First-principles data

Q: What does TM give for Te at the Nb position in trigonal LiNbO3 (25% Te doping) (remark: doubtful)?
A: The total spin moment per cell is 0.438 Bohr magnetons and the largest atomic spin magnetic moment is 0.085 Bohr magnetons.

Task: estimate the GGA-PBEsol result for a neutral F vacancy (next to 2 V) in Rb2VF4 (I4/mmm) (28-atom cell).
Answer: total spin moment per cell 0.904 Bohr magnetons and largest atomic spin magnetic moment 2.423 Bohr magnetons

Q: What does r²SCAN give for Cu at the Mg position (site 1 of 2) in monoclinic Mg2SnGeN4 (#7) (25% Cu doping)?
A: The total spin moment per cell is 1 Bohr magnetons and the largest atomic spin magnetic moment is 0.546 Bohr magnetons.

Q: What does HSE give for a neutral vacancy on the Ti sublattice in cubic TiMnIrGe (#216) (32-atom supercell) (remark: doubtful)?
A: The total spin moment per cell is 4 Bohr magnetons and the largest atomic spin magnetic moment is 1.615 Bohr magnetons.

Q: What does r²SCAN give for Fe at the Si position in orthorhombic Cu2HgSiS2Se2 (#42) (1/4 substitution)?
A: The total spin moment per cell is 4 Bohr magnetons and the largest atomic spin magnetic moment is 3.458 Bohr magnetons.

Q: What does MVS give for Bi at the Si position in monoclinic Lu2Si2O7 (#12) (1/8 substitution)?
A: The total spin moment per cell is 1.01 Bohr magnetons and the largest atomic spin magnetic moment is 0.276 Bohr magnetons.

Task: estimate the r2SCAN-L result for Re at the Ge position in monoclinic In2Ge2O7 (1/8 substitution) (remark: doubtful: the moment doesn't fit the electron count, so bands are partly filled on this k-mesh).
Answer: total spin moment per cell 2.215 Bohr magnetons and largest atomic spin magnetic moment 1.354 Bohr magnetons

Q: What does GGA-PBEsol give for Au substituting for Cu in AgCuF6 (R-3) (1 in 4)?
A: The total spin moment per cell is 2 Bohr magnetons and the largest atomic spin magnetic moment is 0.656 Bohr magnetons.

Task: estimate the WC result for a neutral Ga vacancy (next to 1 Ga and 3 P) in Ga3P2As (C2/m) (36-atom cell) (remark: doubtful).
Answer: total spin moment per cell 0.333 Bohr magnetons and largest atomic spin magnetic moment 0.076 Bohr magnetons

Q: What does r²SCAN give for a neutral vacancy on the Au sublattice in orthorhombic BaGdAuSe3 (#63) (36-atom supercell) (remark: doubtful)?
A: The total spin moment per cell is 41.48 Bohr magnetons and the largest atomic spin magnetic moment is 7.014 Bohr magnetons.

Task: estimate the r²SCAN result for Ca substituting for Na in NaAg2BiBr6 (R3) (1 in 4).
Answer: total spin moment per cell 1 Bohr magnetons and largest atomic spin magnetic moment 0.153 Bohr magnetons

Task: estimate the LDA result for Au at the Mg position in trigonal ordered Mg0.5Zn0.5S (#156) (1/9 substitution).
Answer: total spin moment per cell 0.964 Bohr magnetons and largest atomic spin magnetic moment 0.229 Bohr magnetons

Q: What does MS-PBEl give for a neutral vacancy on the As sublattice (site 2 of 7) in triclinic In4Ga3As7 (#1) (28-atom supercell) (remark: doubtful)?
A: The total spin moment per cell is 0.329 Bohr magnetons and the largest atomic spin magnetic moment is 0.049 Bohr magnetons.

Q: What does r2SCAN+D3(BJ) give for Pb at the W position in tungstenite (WS2) (#194) (1/8 substitution) (remark: doubtful: the moment doesn't fit the electron count, so bands are partly filled on this k-mesh)?
A: The total spin moment per cell is 1.023 Bohr magnetons and the largest atomic spin magnetic moment is 0.185 Bohr magnetons.

Q: What does r²SCAN give for Y at the Sc position in tetragonal Sc2MnS4 (#141) (1/8 substitution) (remark: not the ground state)?
A: The total spin moment per cell is 20 Bohr magnetons and the largest atomic spin magnetic moment is 4.376 Bohr magnetons.

Task: estimate the TASK result for a neutral N vacancy (site 4 of 4) in SiGe3N4O2 (P1) (30-atom cell).
Answer: total spin moment per cell 1 Bohr magnetons and largest atomic spin magnetic moment 0.283 Bohr magnetons